First-principles data

Task: estimate the DFT-r2SCAN result for CdMnS$_{2}$ (space group P3m1).
Answer: energy above the convex hull 19 meV atom⁻¹, cohesive energy per atom 3.50 eV atom⁻¹ and D$_{calc}$ 4.10 g/cc

Task: estimate the r2SCAN+U result for Mg$_{2}$FeTaO$_{6}$ (space group R3).
Answer: 15 component of the elastic stiffness tensor in Voigt notation 2.3 GPa

Task: estimate the DFT-r2SCAN result for RhIrSi (space group F-43m).
Answer: optical dielectric constant (real part, 633 nm) -10 and imaginary part of the dielectric function at 633 nm 11

Q: What does DFT-r2SCAN give for HfZrPt (space group Pnma)?
A: The mean Bader effective charge Q$_{B}$ of Hf is 1.49 e, the mean Bader effective charge Q$_{B}$ of Zr is 1.46 e and the mean Bader effective charge Q$_{B}$ of Pt is -2.95 e.

Task: estimate the DFT-r2SCAN result for Cu$_{2}$Au$_{3}$Zn$_{4}$ (space group C2/m).
Answer: incompressibility 135 GPa

Q: What does DFT-r2SCAN give for Ti$_{3}$NiPt$_{2}$Ga$_{2}$Al (space group Amm2) (remark: metallic, and in good metals electrons carry most of the heat)?
A: The Pugh ratio (K/G) is 2.25, the longitudinal sound velocity v$_{L}$ is 5.36 km s⁻¹, the transverse sound velocity is 2.83 km s⁻¹, the Debye-averaged speed of sound is 3.16 km s⁻¹, the Debye temperature θ$_{D}$ is 383 K and the minimum lattice contribution to the thermal conductivity is 1.0 W/m·K.

Q: What does r2SCAN+rVV10 give for CsNaHgSe2 (space group Cmme)?
A: The calculated spin-orbit-corrected direct band-gap energy is 2.37 eV.

Q: What does DFT-r2SCAN give for Sc$_{8}$IrZn$_{2}$ (space group C2/m)?
A: The mean Bader effective charge Q$_{B}$ of Sc is 1.19 e, the mean Bader effective charge Q$_{B}$ of Ir is -4.01 e and the mean Bader effective charge Q$_{B}$ of Zn is -2.77 e.

Q: What does DFT-r2SCAN give for Zr$_{4}$PtCu (space group P4/mmm)?
A: The density of states at the Fermi level is 0.60 per eV per atom.

Q: What does r2SCAN+rVV10 shifted to the HSE06 gap give for AuGaSe$_{2}$ (space group P4$_{2}$/m)?
A: The n(0) is 2.42, the electronic dielectric constant is 5.86, the n at 589 nm is 2.57, the optical birefringence (λ → ∞) is 0.046, the birefringence at 589 nm is 0.067 and the constringence is 13.

Task: estimate the DFT-r2SCAN result for YCu$_{4}$In$_{6}$ (space group I$\bar{4}$2m).
Answer: density of states at the Fermi level 0.27 per eV per atom

Q: What does DFT-r2SCAN give for Ti2CuZn (space group Fm-3m)?
A: The local magnetic moment on Ti is 0.61 Bohr magnetons and the local magnetic moment on Cu is 0.08 Bohr magnetons.

Task: estimate the DFT-r2SCAN result for Mg$_{4}$Rh$_{3}$Au (space group R$\bar{3}$m).
Answer: NN Mg–Rh separation 2.63 Å and NN Mg–Au separation 2.73 Å

Task: estimate the DFT-r2SCAN result for V2CrGa2 (space group C2/m).
Answer: mean Bader effective charge Q$_{B}$ of V 0.56 e, mean Bader effective charge Q$_{B}$ of Cr 0.18 e and mean Bader effective charge Q$_{B}$ of Ga -0.65 e

Q: What does DFT-r2SCAN give for Pt$_{4}$Au (space group R$\bar{3}$m)?
A: The ρ × λ (worst axis) is 9.12 ×10⁻¹⁶ Ω m².

Task: estimate the DFT-r2SCAN result for LaYGa$_{2}$ (space group Fm$\bar{3}$m).
Answer: La 5d partial density of states at the Fermi level per eV per La atom 0.44, La 4f partial density of states at the Fermi level per eV per La atom 0.091, Y 4d partial density of states at the Fermi level per eV per Y atom 0.49, Ga 4s partial density of states at the Fermi level per eV per Ga atom 0.047 and Ga 4p partial density of states at the Fermi level per eV per Ga atom 0.25